r2SCAN gives a H_i-Y_Hf pair in ordered Hf0.5Zr0.5O2 (Pc) (polar orthorhombic phase, alternating Hf/Zr (001) layers, charge state -2) (remark: such values missed their lab check, which had only other elements) a Zr 3d initial-state CLS (binding-energy scale, perfect-crystal reference) of one atom at a distance of 2.6 Å from the defect centre of -0.53 eV.
r2SCAN gives La on Zr's site next to Nb on Zr's site in monoclinic ZrO2 (P21/c) (charge 0) (remark: such values missed their lab check, which had only other elements) a Zr 3d initial-state CLS (binding-energy scale, perfect-crystal reference) of one atom at a distance of 2.8 Å from the defect centre of 0.07 eV.